DFT results

| formula | case | theory | remark | electromechanical coupling kt² [%] |
|---|---|---|---|---|
| wurtzite AlN with Sr on 25% of the cation sites and Ti on 25% of the cation sites | stress-free, one quasi-random Al24Sr12Ti12N48 cell | PBEsol | the same calculation in r2SCAN+rVV10 missed its lab check | 10.2 |